First-principles data

CH3C(CH2)CH2(ads) on Ru(0001) by rev-vdW-DF2 (remark: this method missed its lab check) → energy of formation from CH4(g) and H2(g) 1.96 eV